tetragonal Ca4ZnAl (P4/mmm), Al_Ca^0 center (4-fold site), 24-atom cell, μi = μi(pure element)
functional: LDA
remark: doubtful: it includes the strain energy of another functional's geometry
defect formation energy: 0.41 eV